DFT results

Calculations on the complex formed by a Li interstitial and a Sr-on-Hf substitution in monoclinic hafnium oxide (net spin 1 μB at charge 0 and 0 μB at charge -1, in a metastable form at charge -1) with r2SCAN (remark: one charge is never the lowest (negative U); from an extrapolated curve; such barriers missed their lab check, and real ones can be far lower) yield a Marcus capture barrier (electron capture at charge 0) of 1.86 eV.

Calculations on the complex formed by a Si vacancy defect and antisite C on the Si sublattice in 4H-silicon carbide in No. 186 (on the hexagonal site of Si and the quasi-cubic site of Si, net spin 3 μB at charge -1 and 2 μB at charge -2) with HISS (remark: the spin is unsure; such barriers missed their lab check, and real ones can be far lower) yield a Marcus capture barrier (electron capture at charge -1) of 0.19 eV.

Calculations on the complex formed by an O vacancy defect and a Ca-on-Ga substitution in beta-gallium oxide (on the O site with 3 Ga neighbours at a mean 1.91 Å and the Ga site with 6 O neighbours at a mean 2.00 Å, net spin 1 μB at charge +2 and 0 μB at charge +1, in a metastable form at charge +2) with r2SCAN (remark: one charge would lose its carrier to a band; the host also self-traps holes; from an extrapolated curve; such barriers missed their lab check, and real ones can be far lower) yield a Marcus capture barrier (hole capture at charge +1) of 0.31 eV.

Calculations on a Ti-on-Y substitution in cubic yttrium oxide in No. 206 (on the Y site with 6 O neighbours at a mean 2.28 Å, net spin 1 μB at charge +2 and 0 μB at charge +1, in a metastable form at charge +1) with HSE06 (remark: the host also self-traps holes; from an extrapolated curve; such barriers missed their lab check, and real ones can be far lower) yield a Marcus capture barrier (hole capture at charge +1) of 0.15 eV.

Calculations on the complex formed by a H interstitial and an O-on-As substitution in zinc blende gallium arsenide (net spin 0 μB at charge +2 and 1 μB at charge +1) with HSE06 (remark: one charge is never the lowest (negative U); other motions may carry the capture; one vibration describes it poorly; such barriers missed their lab check, and real ones can be far lower) yield a Marcus capture barrier (electron capture at charge +2) of 0.02 eV.

Calculations on a Fe-on-La substitution in hexagonal lanthanum oxide (net spin 4 μB at charge -1 and 3 μB at charge -2) with HISS (remark: it has rearranged away from the named sites; a lower electronic state was found; the carrier changes its orbital on the way; a real capture probably passes through an excited state; one vibration describes it poorly; such barriers missed their lab check, and real ones can be far lower) yield a Marcus capture barrier (electron capture at charge -1) of 0.12 eV.

Calculations on Sn on Si's site next to Zn on Si's site in diamond cubic Si in Fd-3m (net spin 0 μB at charge 0 and 1 μB at charge -1) with HSE06 (remark: such barriers missed their lab check, and real ones can be far lower) yield a Marcus capture barrier (electron capture at charge 0) of 0.73 eV and a Marcus capture barrier (hole capture at charge -1) of 0.28 eV.

With DD-r²SCAN, we obtain for N on O's site in bixbyite In2O3 in Ia-3 (net spin 0 μB at charge +5 and 1 μB at charge +4) (remark: it has rearranged away from the named sites; an unsure charge correction; the same atoms are lower as another defect; such barriers missed their lab check, and real ones can be far lower) a Marcus capture barrier (electron capture at charge +5) of 0.42 eV.

With r2SCAN, we obtain for a Sb-on-Hf substitution in hafnium silicate in No. 141 (net spin 0 μB at charge +1 and 1 μB at charge 0) (remark: one charge is never the lowest (negative U); such barriers missed their lab check, and real ones can be far lower) a Marcus capture barrier (electron capture at charge +1) of 1.02 eV, a classical capture barrier from the configuration-coordinate curves (hole capture at charge 0) of 0.45 eV and a Marcus capture barrier (hole capture at charge 0) of 0.31 eV.

Calculations on Hg on Ti's site in tetragonal SrTiO3 in I4/mcm (net spin 0 μB at charge +2 and 1 μB at charge +1) with DD-r²SCAN (remark: one charge is never the lowest (negative U); depends on the cell's size; may include a distortion of the host itself; such barriers missed their lab check, and real ones can be far lower) yield a Marcus capture barrier (electron capture at charge +2) of 0.36 eV, a classical capture barrier from the configuration-coordinate curves (hole capture at charge +1) of 0.01 eV and a Marcus capture barrier (hole capture at charge +1) of 0.00 eV.

Calculations on the complex formed by a Ga vacancy defect and an Al-on-Ga substitution in wurtzite gallium nitride (net spin 2 μB at charge -1 and 1 μB at charge -2) with HSE06 (remark: the carrier changes its orbital on the way; such barriers missed their lab check, and real ones can be far lower) yield a Marcus capture barrier (electron capture at charge -1) of 0.33 eV and a Marcus capture barrier (hole capture at charge -2) of 0.70 eV.

Calculations on Tc on Si's site in beta-Si3N4 in P63/m (net spin 1 μB at charge +2 and 2 μB at charge +1) with r2SCAN (remark: one charge would lose its carrier to a band; from an extrapolated curve; such barriers missed their lab check, and real ones can be far lower) yield a Marcus capture barrier (hole capture at charge +1) of 0.22 eV.

With HSE06, we obtain for a Mn-on-Mg substitution in rock salt magnesium oxide (net spin 3 μB at charge +2 and 4 μB at charge +1) (remark: the carrier changes its orbital on the way; such barriers missed their lab check, and real ones can be far lower) a Marcus capture barrier (electron capture at charge +2) of 1.72 eV, a classical capture barrier from the configuration-coordinate curves (hole capture at charge +1) of 0.00 eV and a Marcus capture barrier (hole capture at charge +1) of 0.00 eV.

With r2SCAN, we obtain for a Re-on-Ti substitution in rutile titanium dioxide in No. 136 (net spin 0 μB at charge +3 and 1 μB at charge +2) (remark: depends on the cell's size; the host also self-traps holes; from an extrapolated curve; such barriers missed their lab check, and real ones can be far lower) a Marcus capture barrier (hole capture at charge +2) of 0.08 eV.

Calculations on Ga on Al's site next to a vacancy of Al in wurtzite AlN in P63mc (net spin 2 μB at charge -1 and 1 μB at charge -2) with DD-r²SCAN (remark: such barriers missed their lab check, and real ones can be far lower) yield a Marcus capture barrier (hole capture at charge -2) of 1.36 eV.